Computed values

layered lithium niobite | r2SCAN with independent particles and HSE06's gap | spread of the absorption onset energy E$_{onset}$ between polarisations 0.52 eV
ordered In$_{0.5}$Ga$_{1.5}$Se$_{3}$ (P1), gap: HSE06, wavelength: 1550, thickness: 500 | r2SCAN with independent particles and HSE06's gap | spread of the absorption onset energy E$_{onset}$ between polarisations 0.61 eV | α(1550 nm) 0.00 per μm | photovoltaic efficiency limit for an absorber thickness of 500 nm 20.0 % | high-frequency dielectric constant ε$_{∞}$ in the independent-particle approximation 6.81
Rb$_{2}$GeI$_{2}$Br$_{2}$ (Fmm2), gap: HSE06, wavelength: 589, thickness: 500 | r2SCAN+rVV10 with independent particles and HSE06's gap | spread of the absorption onset energy E$_{onset}$ between polarisations 1.32 eV | α(589 nm) 8.85 per μm | photovoltaic efficiency limit for an absorber thickness of 500 nm 28.1 % | high-frequency dielectric constant ε$_{∞}$ in the independent-particle approximation 4.89
silicon(II) bromide (Pnma) | r2SCAN with independent particles and HSE06's gap | spread of the absorption onset energy E$_{onset}$ between polarisations 1.75 eV